1. (100) Zr₆B₂CS₃ surface [C2/m], 15.0 Å thick: PET-OMat-S (machine-learned potential) surface energy σ 1.08 J/m2
2. ordered Sn₀.₅Ge₀.₅Bi₂Se₄ [Cm], sheet, 1-layer: r2SCAN+D3(BJ) (remark: doubtful) E_vac − E_CBM 5.66 eV
3. GeBi₂Se₄ [Cm]: r2SCAN+rVV10 me* 0.60 m_0
4. BaLaAgS3 [Cmcm], Bi substituting for S (5-fold site), 1 in 18: r²SCAN cell length a 4.285 Å, b-axis length 13.86 Å, c 10.86 Å, average nearest-neighbor distance at the doped site 2.817 Å, per-atom volume change ΔV/V0 1.694 %